First-principles data

Q: What does PBEsol + non-self-consistent spin-orbit coupling on rescaled r2SCAN geometries give for a free-standing 1.16 nm thick (100) film of Ir (Fm-3m) (6 atomic layers, with 6.7 F atoms/nm² adsorbed in an ordered layer on the top face, 300 K, current along [011]) (remark: not checked against measurements)?
A: The ballistic-limit G/W (chemical potential shift Δμ = -0.2 eV) is 18.4 G₀/nm, the ballistic-limit G/W (chemical potential shift Δμ = -0.1 eV) is 17.0 G₀/nm, the ballistic-limit G/W (chemical potential shift Δμ = +0.1 eV) is 16.3 G₀/nm and the ballistic-limit G/W (chemical potential shift Δμ = +0.2 eV) is 16.3 G₀/nm.

Task: estimate the PBEsol on rescaled r2SCAN geometries result for a substrate-free layer, 1.76 nm thick, parallel to the (111) plane of Rh (Fm-3m, #225) (8 atomic layers thick, top surface covered by an ordered fluorine overlayer at 8 atoms nm⁻², T = 300 K, current ∥ [10-1]) (remark: not checked against measurements).
Answer: ballistic-limit G/W (chemical potential shift Δμ = -0.2 eV) 37.4 G₀/nm, ballistic-limit G/W (chemical potential shift Δμ = -0.1 eV) 36.7 G₀/nm, ballistic-limit G/W (chemical potential shift Δμ = +0.1 eV) 33.6 G₀/nm and ballistic-limit G/W (chemical potential shift Δμ = +0.2 eV) 34.1 G₀/nm